DFT-r2SCAN gives SnZnAg2Te4 (I-4, #82) an atomic volume of 32.2 Å³ per atom. phonons alone in r²SCAN, at 300 K gives AlCr6Si2B6 (Cmmm, #65) (spin-orbit: if heavy) an intrinsic (phonon-limited) resistivity ρe-ph at T = 300 K (r²SCAN plus SOC correction, if any) of 14.34 micro-ohm cm. AMSET without the carriers' screening of phonons (r²SCAN's bands fitted to HSE06's, with spin-orbit coupling) gives Cd4MgTe5 (I-4m2, #119) a p-type carrier mobility at 600 K computed with AMSET of 16 cm2/V·s, a maximum p-type power factor at 600 K from AMSET of 7.6 μW/(cm K²), a S (AMSET, p = 10¹⁹ cm⁻³, T = 600 K) of 378 uV/K, a dimensionless figure of merit at 600 K, optimized over hole concentration, for an assumed phonon thermal conductivity of 0.36, a μh (AMSET, 600 K, second-best axis) of 18 cm2/V·s and a polar optical phonon scattering rate of holes in the pure crystal at 600 K of 148.7 per ps. DFT-r2SCAN gives Nb4In2BaKO12 (R-3m, #166) a magnetic moment of 0.00 μB per atom.